Simulation summary

yttrium digermanate [P21/c, no. 14] was studied in r2SCAN meta-GGA, where its rigidity modulus equals 54 GPa and its tensile modulus equals 141 GPa. AuGaTeSe [Cc] was studied in r2SCAN+rVV10, where its rigidity modulus equals 15 GPa and its tensile modulus equals 40 GPa. palladium was studied in DFT (PBEsol), where its rigidity modulus equals 51 GPa and its tensile modulus equals 141 GPa. Measurements on it find a shear modulus of 44.1 GPa (polycrystal, 293 K) and a Young's modulus of 124 GPa (fcc). Within r2SCAN+U, Sr2V3O8 [C2/m, no. 12] is found to have a rigidity modulus of 45 GPa and a tensile modulus of 120 GPa. Fe7Co [R-3m, no. 166] was studied in r2SCAN meta-GGA, where its rigidity modulus equals 69 GPa and its tensile modulus equals 185 GPa. Within r2SCAN meta-GGA, Hf5Zr2N2 [C2/m, no. 12] is found to have a rigidity modulus of 60 GPa and a tensile modulus of 159 GPa. Y3Si5ON9 [Pbcm, no. 57] was studied in r2SCAN meta-GGA, where its rigidity modulus equals 118 GPa and its tensile modulus equals 291 GPa. YPd2Au4 [I4/mmm, no. 139] was studied in r2SCAN meta-GGA, where its rigidity modulus equals 35 GPa and its tensile modulus equals 97 GPa. Within r2SCAN meta-GGA, Ti2AlB2 [Cmmm, no. 65] is found to have a rigidity modulus of 159 GPa and a tensile modulus of 368 GPa. Within r2SCAN meta-GGA, Rb5Sb2P2 [C2/m, no. 12] is found to have a rigidity modulus of 8 GPa and a tensile modulus of 21 GPa. filled skutterudite CaFe4Sb12 was studied in r2SCAN meta-GGA, where its rigidity modulus equals 55 GPa and its tensile modulus equals 132 GPa. Rb2NaMnF6 [I4/mmm, no. 139] was studied in r2SCAN meta-GGA, where its rigidity modulus equals 27 GPa and its tensile modulus equals 67 GPa. Within r2SCAN meta-GGA, scheelite-type lutetium vanadate [I41/a, no. 88] is found to have a rigidity modulus of 67 GPa and a tensile modulus of 177 GPa. Within r2SCAN+rVV10, CuBe2GaSe4 [I-4] is found to have a rigidity modulus of 43 GPa and a tensile modulus of 110 GPa. PrCdPO [R-3m, no. 166] was studied in r2SCAN+rVV10, where its rigidity modulus equals 49 GPa and its tensile modulus equals 124 GPa. Hg3SeS2 [Cc, no. 9] was studied in r2SCAN meta-GGA, where its rigidity modulus equals 14 GPa and its tensile modulus equals 39 GPa.